First-principles data

Q: What does r2SCAN give for Ni migration by the vacancy mechanism in TaC in Fm-3m (on Ta's site, paired with a vacancy of Ta)?
A: The net Bader charge of the Ni atom in the transition state is 0.35 e, the Ni magnetic moment at the saddle point is 0.0 μB, the V_rel (saddle point) is 3.8 Å^3 and the d_min(Ni-C) at the TS is 1.90 Å.

Task: estimate the r²SCAN-D4//ωB97X-D3(BJ) result for the gas-phase dissociative electron attachment e⁻ + YBr → Y + Br⁻ (remark: not checked against measurements; an atom's spin-orbit lowering may be too small).
Answer: thermochemical threshold Eth(0 K) 0.99 eV

Task: estimate the ωB97M-V/C-PCM//B3LYP-D4 with no outer waters result for [In(H2O)6]³⁺ + C3H4N2 ⇌ [In(C3H4N2)(H2O)5]³⁺ + H2O in water (ligand, in any protonation state: pyrazole) (remark: the same calculation in ωB97M-V/SMD missed its lab check; a structure keeps a stray imaginary mode).
Answer: log10 of the complex formation constant at 25 °C 5.9

Task: estimate the r²SCAN+rVV10 result for the reaction FC6H4NH2 → C6H5FN* + H* (by C-H scission) on bare molybdenum(110) (in-plane cell area 1.12 nm²) (remark: this method missed its lab check on barriers).
Answer: activation barrier from the adsorbed state 0.93 eV and TS energy relative to separated reactants -2.35 eV

Q: What does HSE06 ΔSCF on r²SCAN+rVV10 geometries give for a surface Zn atom (bonded to 5 O; 1.1 Å below the adsorbate-free surface's top heavy atom; one of 2 alike) beside intact adsorbed aniline on hydroxylated wurtzite ZnO(0001), with 5.6 bridging OH per nm² (coverage 0.92 per nm²) (remark: the slab has an unscreened polarization field; the slab's own field lowers the top's lines by roughly 0.2 eV against the substrate's; its calibration, in a metal, may not carry over; a bond of the surface opens)?
A: The EB(Zn 2p3/2) (adsorbate-free surface E_vac = 0, calibrated to one experimental line) is 1024.07 eV.

Q: What does HSE06 ΔSCF on r²SCAN+rVV10 geometries give for an N atom (in C6H18N3Ti; bonded to 2 C and Ti; accepting an H bond from O; one of 3 alike) of the adsorbed product of the step O-H* + Ti(NMe2)4 → O-Ti(NMe2)3* + HNMe2 on amorphous Ta2O5 surface with OH at an areal density of 4.7 nm⁻² (surface coverage 0.79 nm⁻²) (remark: its lab check passed, but had no case like this; one small patch, and a learned potential made the glass; the surface is metastable, as it has a lower form; the product may have lower forms)?
A: The EB(N 1s) (adsorbate-free surface E_vac = 0, calibrated to one experimental line) is 402.33 eV.

Task: estimate the r²SCAN+SOC + Boltzmann transport with a constant mean free path result for PdNiSi in P-62m, No. 189 (after r2SCAN structural relaxation) (remark: not checked against measurements).
Answer: Δρ⊥/ρ0 (orbital, averaged over three axes, Bλ = 100 T·nm) 1.3 %, Δρ⊥/ρ0 (orbital, averaged over three axes, Bλ = 1000 T·nm) 47 %, longitudinal orbital magnetoresistance Δρ/ρ at Bℓ = 100 T nm, averaged over three axes 0.41 % and longitudinal orbital magnetoresistance Δρ/ρ at Bℓ = 1000 T nm, averaged over three axes 11 %

Task: estimate the rev-vdW-DF2//r²SCAN+rVV10 result for the reaction [C5H7O2]* + Ru(C6H6)(chd) → [C5H7O2]Ru(C6H6)* + chd (Ru(C6H6)(chd) = (benzene)(1,3-cyclohexadiene)ruthenium) at a full inhibitor layer of acetylacetone (enol) (bound by Hacac + NH2* → C5H7O2* + NH3; 3.4 per nm²), less one molecule per cell, on amorphous Si3N4 with 4.3 NH2 and 4.3 NH per 100 Å² of surface (in-plane cell area 1.16 nm²) (remark: not checked against measurements; from a constrained structure, not a true saddle; its edge-sharing tetrahedra may be unusually reactive; one patch of a glass that a learned potential made; the slab has a lower form; the true top may be higher).
Answer: TS energy relative to separated reactants 2.04 eV and activation barrier from the adsorbed state 2.59 eV